Calculated properties

[r²SCAN] L12 PtNi₃ (space group Pm3̄m), (110) in-plane biaxial strain of +2% (remark: without LO-TO splitting): maximum zone-center phonon frequency (no LO-TO splitting) = 267 cm-1
[GGA-PBEsol] W₂Ru₃Ag₃ (space group Amm2) (remark: without LO-TO splitting): maximum zone-center phonon frequency (no LO-TO splitting) = 238 cm-1
[EAM (force field)] NiCu₄ (space group I4/m), using the PdCu₄ cell parameters (remark: without LO-TO splitting): maximum zone-center phonon frequency (no LO-TO splitting) = 217 cm-1
[HSE] LiSi₂P₃ (space group Imm2), [001]–[100] shear strain: +2.25% (remark: without LO-TO splitting): maximum zone-center phonon frequency (no LO-TO splitting) = 536 cm-1